Calculated properties

At the DFT (PBEsol) level, a Co₅FeZr₆(0 1 0) slab in Cmmm (6.7 Å film) shows a work function φ of 3.95 eV.
At the EV93 level, a PdRu₄Ti₅(1 0 1) slab in P4/mmm (9.0 Å film) shows a work function φ of 3.33 eV.
According to DFT (PBEsol), an Al₅W₂(1 0 0) slab in P4/mbm (13.7 Å film) has a work function φ of 4.57 eV.
According to SG4, a ZrZn₂Ge₂(0 0 1) slab in Cmcm (9.5 Å film) has a work function φ of 4.34 eV.
At the HISS level, a Ni₃PtCr(1 0 0) slab in C2/m (6.3 Å film) shows a work function φ of 4.59 eV.
According to DFT (r2SCAN), the (110) surface of HfPd5In4 in P4/mmm (9.4 Å film) has a work function φ of 4.40 eV.
According to hybrid DFT (HSE06), the (100) surface of PtSi in I4/mcm (8.2 Å film) has a work function φ of 4.62 eV. In the lab, PtSi (Pnma) shows a work function of 5.4 eV (approximate mid-value of reported values).
At the DFT (PBEsol) level, a CoPrGe(1 0 0) slab in P4/nmm (4.1 Å film) shows a work function φ of 3.17 eV.
At the hybrid DFT (HSE06) level, an AuRu₂Sc₃(1 1 0) slab in P4/mmm (9.2 Å film) shows a work function φ of 3.97 eV.
At the DFT (r2SCAN) level, a (112̄0) surface slab of Pd₃Mg₂Sb (about 9 Å thick (on the ordered crystal's own axes), with Li for the outermost Mg) shows a work function φ of 4.25 eV.
According to HSE03, an AlCo(112̄0) slab in P3m1 (6.7 Å film) has a work function φ of 4.26 eV.
At the HSEsol level, a (010) surface slab of GaCuAu₄ (about 11 Å thick ({001} on the underlying tetragonal axes), with Pt for the outermost Au) (remark: doubtful) shows a work function φ of 5.66 eV.